SnSiO4 (Cc) by r2SCAN => density 5.66 g/cm³, cohesive energy per atom 5.45 eV/atom
ZrBi3 (P21/m) by r²SCAN+D4 => magnetization M 0.0 Bohr magnetons per atom
CsTlMgSnO4 (P4/nmm) by HSE06 => cell volume per atom 17 A^3/atom
Sc4HfN5 (Immm) by r2SCAN => B0 226 GPa
Y2BiInO7 (P-1) by HSE06 => computed Eg^dir 3.12 eV
Sr2HfTaO6 (P21/c), (100) surface by r2SCAN => surface formation energy 1.3 J m⁻²
Cs2PdSe2 (P21/m) by r²SCAN+rVV10 => density 4.92 g/cm³, E_hull (compound itself excluded from the hull) 83 meV atom⁻¹, cohesive energy per atom 3.26 eV/atom
ScNi4As2(110) slab (P42/mnm), non-spin-polarized by r2SCAN => surface formation energy 1.5 J m⁻²